With DFT-HSE06, we obtain for the (001) surface of CrIrCo2 (Cmcm) (4.0 Å film) (remark: doubtful) an E_vac − EF of 4.7 eV.